interstitial C at the coincidence interface of Al-terminated θ-CuAl2(001) with TiN(001), most stable interstitial site that displaces no host atom, one solute atom per 0.72 nm², matched at 1:4 surface cells, rotated by 0°, TiN strained by 0.3% and 0.3%; r2SCAN (remark: not checked against measurements; an idealized interface, with no sites tried inside the TiN); segregation energy relative to an interstitial site in bulk CuAl2 (negative = favourable): 0.12 eV
interstitial H at the coincidence interface of Al-terminated θ-CuAl2(001) with N-terminated WC-type TaN(0001), one solute atom per 1.08 nm², matched at 3:15 surface cells, rotated by 15°, TaN strained by 0.1% and -3.7%; r2SCAN (remark: not checked against measurements; an idealized interface, with no sites tried inside the TaN); E_seg at the most stable site, relative to a bulk CuAl2 interstitial site (negative = bound): -0.54 eV